- CsBe5Hf6AsTe6 (P-62m): r2SCAN+rVV10 compression modulus 33 GPa
- orthorhombic MgRh2IrGaGe (Pnma, orthorhombic): r²SCAN modulus of elasticity in shear 69 GPa, Young's modulus of elasticity 183 GPa
- orthorhombic Cr4AlB5 (Cmcm, orthorhombic): r²SCAN formation energy from the elements -0.36 eV per atom
- (01-15) rhombohedral Ti2B2C surface (R-3m, rhombohedral): r²SCAN surface energy 2.58 J/m2
- (11-20) 2H-LiNbS2 surface (P63/mmc, hexagonal), against: TiO2: band alignment (HSE06, as a correction to r2SCAN+rVV10) electron injection barrier from rutile TiO2 calculated with HSE06 1.92 eV, HSE06 hole injection barrier from rutile TiO2 -4.16 eV, min(CBO, VBO) with respect to rutile TiO2 (HSE06) -4.16 eV
- cubic MgGa5O8 (F-43m, cubic): r²SCAN density 5.58 g/cm^3, energy relative to competing phases 117 meV atom⁻¹, atomisation energy per atom 4.84 eV per atom, electronic density of states at the Fermi level N(E_F) 0.09 per eV per atom
- rhombohedral Ta12As9S8 (R3m, rhombohedral): r²SCAN formation energy from the elements -0.81 eV per atom
- (100) cubic IrSb2 surface (Pa-3, cubic): r2SCAN+rVV10 surface energy 1.14 J/m2
- hexagonal KW3Si6N12 (P-62m, hexagonal): r²SCAN density 5.02 g/cm^3, energy relative to competing phases 26 meV atom⁻¹, atomisation energy per atom 6.05 eV per atom, electronic density of states at the Fermi level N(E_F) 0.09 per eV per atom
- tetragonal Tl4Pb8Bi4HTe16 (I4mm, tetragonal), NM calculation: r²SCAN formation energy from the elements -0.32 eV per atom
- YSc3C3 (P2221): r2SCAN+rVV10 formation energy from the elements -0.57 eV per atom
- triclinic Y6PtCl10 (P-1, triclinic): r2SCAN+rVV10 V/N 27.3 Å³ per atom